[PBEsol] MnGaGe (P4/nmm), -0.8% uniaxial strain along [100]: wavenumber of the lowest-lying optical phonon at the Brillouin zone centre (negative if imaginary) = 96.61 cm⁻¹
[DD-r2SCANH] Si2N2O (Cmc21), -0.8% biaxial strain in the (100) plane: computed smallest valence-to-conduction band gap at the same k-point = 8.239 eV
[PBEsol] aluminum arsenide (#136), -2.4% [110] uniaxial strain: computed smallest valence-to-conduction band gap at the same k-point = 1.232 eV; vs measured: unstrained AlAs (F-43m): smallest direct gap = 3.0 eV (298 K)
[PBEsol] potassium hexafluorophosphate (#148): wavenumber of the lowest-lying optical phonon at the Brillouin zone centre (negative if imaginary) = 18.16 cm⁻¹, relative permittivity εr (electronic contribution, averaged over directions) = 1.897, n_avg (long-wavelength limit, mean over directions) = 1.377, refractive index difference ne − no = 0.014
[MVS] Zn2GeSiN4 (I-42m), -1% uniaxial strain along [001]: computed energy band gap = 2.5 eV
[r²SCAN] TiTaAlN (P-6m2): phonon-induced electrical resistivity parallel to the basal plane at 300 K = 20.11 μΩ cm, phonon-limited electrical resistivity ρc at 300 K = 72.49 μΩ cm, λ = 0.382, electronic mean free path ℓ at 300 K = 5.921 nm
[PBEsol+D3] AlCuMg2Se4 (#121): hole effective mass mh* harmonically averaged over directions = 0.634 m_0
[r²SCAN] InPdSb (#129): average DOS within approximately ±0.2 eV of the Fermi level = 0.398 states/eV per atom, polarization-averaged intraband plasma energy = 5.781 eV, basal-plane Drude plasma energy ħω_p = 6.333 eV, direction-averaged ρλ = 13.02 10⁻¹⁶ Ω m², ab-plane ρ × λ = 10.91 10⁻¹⁶ Ω m², out-of-plane (c-axis) ρλ product = 21.21 10⁻¹⁶ Ω m²
[mBEEF] hcp Co (P63/mmc), -2% uniaxial strain along [1-100] (remark: doubtful: this method may have relaxed the cell to another structure than the given one): magnetic moment per atom = 1.9 μB per atom; vs measured: unstrained Co (hcp, P63/mmc): saturation moment per atom = 1.7 μB
[r²SCAN] In2Au2Te3Se (#1): computed energy band gap = 1.0 eV
[r²SCAN] Cu2RbCs3AsP (#6): average bond length from As to its 2 closest atoms = 2.340 Å, average bond length from P to its 2 closest atoms = 2.206 Å
[Stillinger-Weber (force field)] Zn2Cd6SSe7 (#156): shear modulus (VRH average) = 31.41 GPa, polycrystalline Young's modulus (Hill) = 79.77 GPa, c11 = 107.4 GPa, c12 = 38.71 GPa, c13 = 32.21 GPa, c33 = 99.69 GPa